Sc3IrIn2Al3 (P-62m) by r²SCAN → Sc 3d projected DOS at the Fermi level (states/eV per Sc atom) 0.42, Ir 5d projected DOS at the Fermi level (states/eV per Ir atom) 0.16, In 5s projected DOS at the Fermi level (states/eV per In atom) 0.008, In 5p projected DOS at the Fermi level (states/eV per In atom) 0.23, Al 3p projected DOS at the Fermi level (states/eV per Al atom) 0.18
MnSO4 (Pmn2_1) by r²SCAN+U → Bader volume averaged over Mn sites 10.6 Å^3, Bader volume averaged over S sites 3.4 Å^3, Bader volume averaged over O sites 13.9 Å^3